layered Ruddlesden-Popper perovskite Sr5Zr4O13, stress-free, space group Cmc21, the ideal Ruddlesden-Popper cell's axes a ≤ b by DFT (LDA) (remark: not checked against measurements) → ⟨B–X–B⟩ angle (B = octahedral cation, X = bridging anion) 154.8 °, largest cell-angle deviation Δθ_max from 90° 0.4 °
perovskite SrTiO3 with 6 Ca for Sr and 6 Zr for Ti in 8 formula units, one quasi-random cell, stress-free, space group P1, pseudocubic axes a ≤ b ≤ c by DFT (PBEsol) (remark: not checked against measurements; the perovskite cell's tilts and polarity may come from its cation order) → ⟨B–X–B⟩ angle (B = octahedral cation, X = bridging anion) 149.1 °, largest cell-angle deviation Δθ_max from 90° 1.4 °
perovskite CaTiO3 with 1 La for Ca and 1 N for O in 8 formula units, lowest arrangement found, stress-free, space group P1, pseudocubic axes a ≤ b ≤ c by DFT (LDA) (remark: not checked against measurements; the perovskite cell's tilts and polarity may come from its cation order) → ⟨B–X–B⟩ angle (B = octahedral cation, X = bridging anion) 154.0 °, largest cell-angle deviation Δθ_max from 90° 0.9 °